Task: estimate the rev-vdW-DF2 result for TiCu2Sn in P4/mmm (in the TiCu2Ge lattice).
Answer: density of states within about 0.2 eV of the Fermi level 0.628 states/eV per atom and mean Fermi velocity 3.493 10⁵ m/s

Q: What does PBEsol give for Zr2InS4 in P2/m?
A: The density of states within about 0.2 eV of the Fermi level is 0.328 states/eV per atom, the shear modulus (Hill average) is 21.31 GPa, the Young's modulus (Hill average) is 53.98 GPa, the Poisson's ratio (Hill average) is 0.266, the longitudinal speed of sound in a polycrystal is 4.016 km/s and the transverse speed of sound in a polycrystal is 2.266 km/s.

Q: What does r²SCAN give for TaW3CN3 in P3m1?
A: The density of states within about 0.2 eV of the Fermi level is 0.704 states/eV per atom.

Task: estimate the rMS-RPBEl result for HfIn in P21/m.
Answer: density of states within about 0.2 eV of the Fermi level 0.785 states/eV per atom and mean Fermi velocity 4.093 10⁵ m/s

Q: What does optB86b-vdW give for Nb3W2Mo2 in R-3m?
A: The density of states within about 0.2 eV of the Fermi level is 0.539 states/eV per atom.

Q: What does AM05 give for ScCuAl2 in P4/mmm?
A: The density of states within about 0.2 eV of the Fermi level is 0.524 states/eV per atom and the mean Fermi velocity is 5.500 10⁵ m/s.

Q: What does optB86b-vdW give for Y3PtZn2 in P-3m1?
A: The density of states within about 0.2 eV of the Fermi level is 0.588 states/eV per atom.

Q: What does SCAN+rVV10 give for LaCo2Ga2B in P4/mmm ([100], [001] shear strain component = +3.38%)?
A: The density of states within about 0.2 eV of the Fermi level is 0.415 states/eV per atom, the spin polarisation near the Fermi level is 41.10 % and the largest spin moment on one atom is 0.912 μB.

Q: What does HSE06 give for Ni4Zn3Al in I4/mmm (at a pressure of 2.5 GPa)?
A: The density of states within about 0.2 eV of the Fermi level is 0.268 states/eV per atom.

Q: What does HSE06 give for Y2Ir2In in Immm (+1.5% biaxial strain in the (100) plane)?
A: The density of states within about 0.2 eV of the Fermi level is 0.450 states/eV per atom, the energy relative to the unstrained cell is 4.610 meV/atom and the mean in-plane stress, positive in tension is 2.284 GPa.

Task: estimate the LDA result for HfTaMoRu in P4mm.
Answer: density of states within about 0.2 eV of the Fermi level 0.749 states/eV per atom and mean Fermi velocity 4.019 10⁵ m/s

Q: What does r²SCAN give for HfTa2TiN2 in Pm?
A: The density of states within about 0.2 eV of the Fermi level is 0.289 states/eV per atom, the Drude plasma energy (mean over directions) is 2.972 eV and the resistivity times mean free path, ρλ (mean over directions) is 23.96 10⁻¹⁶ Ω m².

Q: What does HSE06+D3(BJ) give for Sc2Si in P-3m1?
A: The density of states within about 0.2 eV of the Fermi level is 0.691 states/eV per atom and the mean Fermi velocity is 2.453 10⁵ m/s.

Task: estimate the HSE12 result for CaCu2O3 in Cmmm.
Answer: density of states within about 0.2 eV of the Fermi level 0.209 states/eV per atom

Task: estimate the r2SCAN+rVV10 result for Ga2Se2Te in R-3m (biaxial ε∥ = +1%, (0001) plane).
Answer: density of states within about 0.2 eV of the Fermi level 0.268 states/eV per atom, energy relative to the unstrained cell 2.132 meV/atom and mean in-plane stress, positive in tension 1.395 GPa

Q: What does HSE06 give for TiWSi2C4 in P3m1?
A: The density of states within about 0.2 eV of the Fermi level is 0.276 states/eV per atom.

Q: What does PBEsol give for Ga2Si in C2/m?
A: The density of states within about 0.2 eV of the Fermi level is 0.371 states/eV per atom, the Drude plasma energy (mean over directions) is 11.43 eV and the resistivity times mean free path, ρλ (mean over directions) is 5.787 10⁻¹⁶ Ω m².

Task: estimate the PBEsol result for AgInSn in Cm.
Answer: density of states within about 0.2 eV of the Fermi level 0.394 states/eV per atom, mean Fermi velocity 11.04 10⁵ m/s, Drude plasma energy (mean over directions) 8.536 eV and resistivity times mean free path, ρλ (mean over directions) 9.057 10⁻¹⁶ Ω m²

Q: What does vdW-DF give for Ti6PdSn in Pm-3 (remark: doubtful: the average over energy may be far from the value at the Fermi level itself, and can even change the other way)?
A: The density of states within about 0.2 eV of the Fermi level is 1.190 states/eV per atom.

Task: estimate the LDA result for Sn2PbSi in C2.
Answer: density of states within about 0.2 eV of the Fermi level 0.043 states/eV per atom, shear modulus (Hill average) 29.84 GPa, Young's modulus (Hill average) 74.73 GPa, Poisson's ratio (Hill average) 0.252, longitudinal speed of sound in a polycrystal 3.711 km/s and transverse speed of sound in a polycrystal 2.135 km/s

Q: What does r2SCAN+rVV10 give for TiNbNi2Zn2 in P-3m1 (-2% uniaxial strain parallel to [1-100])?
A: The density of states within about 0.2 eV of the Fermi level is 0.411 states/eV per atom, the energy relative to the unstrained cell is 4.381 meV/atom and the uniaxial stress, positive in tension is -5.322 GPa.

Task: estimate the r²SCAN result for ZrVAl2 in I4/mmm (on the lattice of TiVAl2).
Answer: density of states within about 0.2 eV of the Fermi level 0.518 states/eV per atom, mean Fermi velocity 4.520 10⁵ m/s, Drude plasma energy (mean over directions) 4.822 eV, Drude plasma energy (in the basal plane) 4.767 eV, Drude plasma energy (along c) 4.931 eV and resistivity times mean free path, ρλ (mean over directions) 11.60 10⁻¹⁶ Ω m²

Q: What does revTPSS give for TiRu2RhAl2 in P4mm?
A: The density of states within about 0.2 eV of the Fermi level is 0.333 states/eV per atom.

Task: estimate the PBEsol result for CrB-type YSi (-3% uniaxial strain parallel to [010]).
Answer: density of states within about 0.2 eV of the Fermi level 0.517 states/eV per atom, mean Fermi velocity 4.419 10⁵ m/s, energy relative to the unstrained cell 13.05 meV/atom and uniaxial stress, positive in tension -6.798 GPa